DFT results

In2O3 in the amorphous state, In atom (neighbours O at 2.07, 2.10, 2.11, 2.22, 2.25 and 2.57 Å; nearest metal In at 3.05 Å), quenched, defect-free, sample ID 6 by LAK ΔSCF on r2SCAN geometries (remark: not checked against measurements; a learned potential made the glass) → XPS chemical shift ΔEb of the In 3d level relative to its mean in the defect-free film -0.06 eV
N/Nb(100) (single adatom) by r2SCAN+rVV10 → closest Nb separation at the energetically most favourable adsorption site 2.15 Å, zad − z_top(clean) at the lowest-energy site 0.61 Å, Bader partial charge at the energetically preferred site -1.64 e, absolute Hirshfeld spin moment of the adatom at its most stable site 0.00 μ_B
Ti2AlC (#194), Cl bound to the Ti vacancy by r2SCAN meta-GGA (remark: not checked against measurements; the lone vacancy reconstructs, with one Al atom moved from its own site to a site of Ti) → common logarithm of the vacancy content per matrix atom that puts half of the Cl in Cl–vacancy complexes at 100 °C -50.4, common logarithm of the vacancy content per matrix atom that puts half of the Cl in Cl–vacancy complexes at 400 °C -28.4, common logarithm of the vacancy content per matrix atom that puts half of the Cl in Cl–vacancy complexes at 800 °C -18.2
H3PO4-mediated Si–N bond cleavage in the Si(NHSiH3)2(NH2)-NH2 cluster model of SiN_x in water, plus 3 explicit H2O, etchant conc. 1 M, proceeding associatively by ωB97M-V/C-PCM//B3LYP-D4 (remark: this method missed its lab check; the change with temperature is unreliable; rough, as its top isn't a saddle; ωB97M-V's Si-N barriers are far below those from measured etch rates) → log10 of the Eyring rate constant per bond (s⁻¹) at 80 °C and 1 M etchant 8.8, log10 of the Eyring rate constant per bond (s⁻¹) at 160 °C and 1 M etchant 7.4
amorphous In-Ga-Zn oxide (In:Ga:Zn = 1:4:1), Ga atom (bonded to 4 O; 3.31 Å from the defect) at interstitial H (charge -1; as H on metal; nearest metals Ga at 1.6 Å, Ga at 1.8 Å, Zn at 2.8 Å, Ga at 3.1 Å and In at 3.2 Å) by HSE06 on r2SCAN geometries (remark: such values missed their lab check; a learned potential made the glass; usually not the lowest form at this charge) → ⁷¹Ga quadrupole coupling constant (C_Q) -15.5 MHz
interstitial F in amorphous In-Ga-Zn oxide (In:Ga:Zn = 10:1:1), mean over 3 sites with 2 In + 1 Zn around the defect's anion by HSE06 hybrid DFT (remark: a learned potential made the glass; not checked against measurements; a lower hop is often missed; one hop doesn't show how mobile it is; the sites that gave a value needn't be typical) → minimum migration barrier for a single F hop in the -1 charge state 1.00 eV
amorphous HfO2 with 6.7 OH groups/nm², C atom (in C12H29N3Ta; bonded to N and 3 C) of the adsorbed product of the step O-H* + Ta(NtBu)(NEt2)3 → O-Ta(NtBu)(NEt2)2* + HNEt2, adsorbate coverage of 0.84 per nm² by PBEsol ΔSCF on r2SCAN+rVV10 geometries (remark: its lab check passed, but had no case like this; one small patch, and a learned potential made the glass; the product may have lower forms) → binding energy Eb of the carbon 1s level with respect to the vacuum level of the surface without adsorbates (calibrated to one measured line) 290.11 eV
reaction NiCp2* → Ni(cyclo[CCHCHCHCH])(Cp)* + H* on Al-terminated Ni2Al3(10-11) by harmonic transition-state theory on r2SCAN+rVV10//rev-vdW-DF2 (remark: the same calculation in rev-vdW-DF2 missed its lab check on barriers) → base-10 logarithm of the forward reaction rate constant in s⁻¹ at 200 °C -0.3, base-10 logarithm of the forward reaction rate constant in s⁻¹ at 300 °C 2.0, base-10 logarithm of the forward reaction rate constant in s⁻¹ at 400 °C 3.7, log10 of the reverse rate constant in s⁻¹ at 300 °C, per site at unit coverages -20.9, common logarithm of the reaction probability per molecule striking the surface from the gas at 300 °C -2.5
amorphous In-Ga-Zn oxide (In:Ga:Zn = 4:1:1), O atom (bonded to 2 In and 1 Ga; 3.48 Å from the defect) at interstitial H (charge +1; as a hydroxyl; nearest metals Ga at 2.3 Å, Ga at 2.6 Å, In at 2.7 Å, Zn at 3.2 Å and In at 3.2 Å) by r2SCAN meta-GGA (remark: such values missed their lab check; a learned potential made the glass) → ¹⁷O quadrupole coupling constant (C_Q) 5.79 MHz, asymmetry ηQ of the quadrupole coupling tensor 0.34
aqueous Si-Ge scission with OH⁻ as the etching species (Si(GeH3)(OH)2-GeH3 cluster for SiGe), no further explicit waters, etchant at 1 mol/L, associative path by r2SCAN-D4/SMD//B3LYP-D4 (remark: this method missed its lab check; the change with temperature is unreliable; with so few waters the barrier may be far off; ωB97M-V's barriers for Ge and SiGe are far above those from measured etch rates) → log10 of the Eyring rate constant per bond (s⁻¹) at 80 °C and 1 M etchant 4.0
IrO2 (#136), Co interstitial by r2SCAN meta-GGA (remark: not checked against measurements) → solution energy of Co relative to bulk Co 2.05 eV
clean GaAs(110), C atom (bonded to 3 H and Pt; C-Pt 2.03 Å) of intact adsorbed Pt(MeCp)Me3, adsorbate coverage of 0.74 per nm² by r2SCAN ΔSCF on r2SCAN+rVV10 geometries (remark: its lab check passed, but had no case like this; partly dissociated, with a bond stretched by over 18%; less sure, as electrons probably drifted into a level that the hole pulls down) → binding energy Eb of the carbon 1s level with respect to the vacuum level of the surface without adsorbates (calibrated to one measured line) 289.56 eV
antipolar orthorhombic (Pbca) HfO2 co-doped with 3.12 cat.% La and 3.12 cat.% V, cell and ions relaxed to zero stress, single Hf30LaVO64 SQS cell by HSE06 on r2SCAN+rVV10 geometries (remark: not checked against measurements) → energy of the highest filled state with respect to the polar Pca2_1 phase's, with the anions as the alignment reference -0.10 eV, anion-aligned conduction band edge, with the polar Pca21 phase's conduction band edge as zero -0.12 eV
C on O's site with added H near the interface of amorphous SiO2 on amorphous InGaZnO4, 6.7 Å into the amorphous InGaZnO4 from interface 2 by TASK (remark: one site in one model; a metastable level in HSE06; the glass itself may hold the carrier; the passivant doesn't stay bonded at the defect; includes a wider rearrangement of the stack; an unsure charge correction; the same calculation in HSE06 missed its lab check) → +5/+4 CTL referenced to the VBM of amorphous InGaZnO4 1.80 eV
amorphous In-Ga-Zn oxide (In:Ga:Zn = 1:3:6), O atom (bonded to 1 In, 1 Ga and 1 Zn; 3.94 Å from the defect) at interstitial H (charge -1; as H on metal; nearest metals Zn at 1.7 Å, Zn at 1.9 Å, Zn at 2.0 Å, Zn at 3.1 Å and Zn at 3.4 Å) by r2SCAN meta-GGA (remark: such values missed their lab check; a learned potential made the glass; usually not the lowest form at this charge; includes a lasting rearrangement of the glass) → ¹⁷O quadrupole coupling constant (C_Q) 4.51 MHz, asymmetry ηQ of the quadrupole coupling tensor 0.87
cubic BAs (#216), Ni replacing B, overall spin moment 3 μB when the defect charge is 0, 2 μB when it is -1 by HSE06 hybrid DFT → ΔQ (0/-1) 2.02 amu^½ Å, peak atomic displacement for the 0/-1 charge-state pair 0.14 Å
bare Ir(111) surface, C atom (in a molecule with no bond to the surface; bonded to 3 H and Si; one of 6 alike) of intact adsorbed SiMe3(NHSiMe3), adsorbate coverage of 0.98 per nm² by r2SCAN on r2SCAN+rVV10 geometries (remark: at best metastable, as a reacted form is lower) → net Bader charge of the carbon atom in the ground state -0.76 e, peak-to-peak variation of the initial-state carbon 1s shift among like atoms 0.37 eV
the reaction SiBr2Cl2* → SiBrCl2* + Br* on Mo/Si-terminated tetragonal MoSi2(110) by harmonic transition-state theory on RPBE//rev-vdW-DF2 (remark: the saddle has no imaginary mode on a rigid slab; the barrier may be too low, as DFT didn't follow the whole path) → base-10 logarithm of the forward reaction rate constant in s⁻¹ at 200 °C 9.9, base-10 logarithm of the forward reaction rate constant in s⁻¹ at 300 °C 10.4, base-10 logarithm of the forward reaction rate constant in s⁻¹ at 400 °C 10.7, log10 of the reverse rate constant in s⁻¹ at 300 °C, per site at unit coverages 5.3, common logarithm of the reaction probability per molecule striking the surface from the gas at 300 °C -0.5
polar orthorhombic (Pca21) ZrO2 with Zn on 3.12% of the cation sites and compensating vacancies on 1.56% of the O sites, (111) film biaxially strained by +2%, one Zr31ZnO63 SQS, P reversal in 32 f.u., lowest path found, path unconstrained by HSE06 on r2SCAN+rVV10 geometries (remark: not checked against measurements) → energy barrier to polarisation reversal, ΔEb 10.7 meV per formula unit
Ru2Al3 (#139), Pd replacing Al, lowest-energy inequivalent site by PBEsol on r2SCAN geometries (remark: not checked against measurements) → defect formation energy of dissolved Pd, chemical potentials fixed by bulk Pd and bulk Al 1.53 eV
amorphous In-Ga-Zn oxide (In:Ga:Zn = 5:1:3), H atom (neighbours Zn at 1.63 Å (which has 3 O), Zn at 1.77 Å (4 O); nearest O at 2.71 and 2.71 Å) at an O vacancy holding one H (charge 0; as H on metal; the missing O was bonded to 2 In and 2 Zn; nearest metals Zn at 2.0 Å, In at 2.1 Å, In at 2.1 Å, Zn at 3.2 Å and Zn at 3.5 Å) by r2SCAN meta-GGA (remark: not checked against measurements; a learned potential made the glass; it may ionize in a larger cell; this form is never the stable one in HSE06) → ¹H Fermi contact hyperfine coupling 65.9 MHz, smallest-magnitude eigenvalue of the ¹H hyperfine matrix 63.7 MHz, ¹H A-tensor principal value (middle by absolute value) 64.2 MHz, largest-magnitude principal value of the ¹H hyperfine tensor 70.0 MHz
m-ZrO2, Sc replacing Zr next to Cl replacing O, charge +1, spin 1/2, on the O site with 3 Zr at a mean 2.09 Å, about C1 symmetry, nucleus: Zr with 7 O at 2.06 to 2.26 Å, 2.26 Å from the atom with the most spin by HSE06 hybrid DFT (remark: this charge is never the stable one; the isotropic part is numerically unsure by about 3 MHz; the isotropic part lacks core polarization) → ⁹¹Zr isotropic hyperfine coupling constant 7.23 MHz
β-Si3N4 (#176), Nb replacing Si, charge 0, spin 1/2, about Cs symmetry, nucleus: Si with 4 N at 1.69 to 1.77 Å, 2.97 Å from the atom with the most spin by DD-PBE0 on HSE06 geometries → integrated spin magnetization in the atom's Voronoi volume 0.010 electrons
surface obtained by adding 10.7 H atoms per nm² to bare Mo(110), recoil ejection of Mo from the surface, one trajectory following a 8.651 eV push of Mo directly away from the surface along its normal, 10 Mo-Mo and 3 Mo-H bonds holding it, 1.06 Å beneath the uppermost atom, 0.84 nm² cell at 0 K by r2SCAN molecular dynamics → restoring force on Mo at 13.95 fs 2.99 eV/Å, restoring force on Mo at 27.15 fs 2.51 eV/Å, restoring force on Mo at 42.55 fs 2.47 eV/Å, restoring force on Mo at 57.95 fs 2.49 eV/Å, restoring force on Mo at 77.75 fs 2.18 eV/Å, restoring force on Mo at 104.15 fs 1.56 eV/Å